Computed values

HSE gives CsAlCl4 (001) (Pnma) (Cl-terminated, with Cl and CsCl2 beneath, from the bulk band edges) a VBM depth below vacuum of 8.71 eV.

r²SCAN predicts that YRuSi (001) (Pnma) (Y-terminated, with Si beneath) has a directionally averaged tensile surface stress of 2.8 N/m.

r2SCAN+rVV10 predicts that a random alloy of Bi4Te0.75Se2.25 (R-3m) has an avg. NN spacing (Bi–Te) of 3.13 Å and an avg. NN spacing (Bi–Se) of 3.00 Å.

r2SCAN with HSE06 band edges gives a substitutional aluminum impurity at the tin site in RbSn2(PO4)3 (R-3) (6c site (0, 0, 0.15)) (remark: further charges may be stable) a zero-phonon transition energy for electron capture by the q = 0 defect of 3.69 eV, a Franck–Condon relaxation energy on electron trapping by the 0 charge state of 1.56 eV, a mean phonon energy of the q → q − 1 electron-capture transition with q = 0 of 84 meV, a S (Huang–Rhys, lower bound) for e⁻ capture at q = 0 of 18.5, a classical energy barrier to non-radiative electron capture by the defect in charge state 0 of 0.72 eV and a free-to-bound emission peak (radiative electron capture, initial q = 0) of 2.12 eV.

r2SCAN+rVV10 predicts that a dilute Al solute in NiAs-type ScTe (remark: it replaces Te; with a chemical potential of -2.6 eV for the replaced atom) has an enthalpy of solution from the pure element of -0.24 eV.

r2SCAN+rVV10 predicts that a random alloy of Nb0.5Ta0.5S3 (P21/m) has an avg. NN spacing (Nb–S) of 2.55 Å and an avg. NN spacing (Ta–S) of 2.54 Å.

r²SCAN predicts that the (110) surface of ZnSO4 (Cmcm) (ending in half a plane of Zn over O, from the bulk band edges) has an electron affinity of 3.09 eV.

r2SCAN+rVV10 with HSE06 band edges predicts that the sulfur self-interstitial in ordered Mg0.25Cd0.75S (P-43m) has a zero-phonon transition energy for electron capture by the q = +1 defect of 2.06 eV, a Franck–Condon relaxation energy on electron trapping by the +1 charge state of 0.44 eV, a mean phonon energy of the q → q − 1 electron-capture transition with q = +1 of 36 meV, a S (Huang–Rhys, lower bound) for e⁻ capture at q = +1 of 12.1, a classical energy barrier to non-radiative electron capture by the defect in charge state +1 of 1.49 eV and a free-to-bound emission peak (radiative electron capture, initial q = +1) of 1.62 eV.

r2SCAN+rVV10 with HSE06 band edges gives the aluminum self-interstitial in BaAl2Te4 (P4/nbm) (at the defect's most favorable μ limit) (remark: further charges may be stable) a defect formation energy at mid-gap of 1.19 eV.

HSE predicts that Si migration by the interstitial mechanism in GaSb (F-43m) (zinc-blende, charge 0) has a 3D migration barrier of 0.49 eV.

HSE gives the aluminum-arsenic pair (Al_Si–As_Si) in Si a net magnetic moment of the defect with charge 0 of 0 Bohr magnetons.

r2SCAN+U gives CaTi2O4-type MgCr2O4 (131) (terminated by half a plane of O, with half a plane of MgO, half a plane of Cr2O, half a plane of MgO, half a plane of O and O beneath) a μ_loc (topmost Cr atoms) of 2.34 Bohr magnetons.